Simulation summary

| Formula | Case | Functional | Calculated band gap E_g [eV] |
|---|---|---|---|
| Bi6Te6SeS2 | sheet | HSE06 hybrid DFT | 1.49 |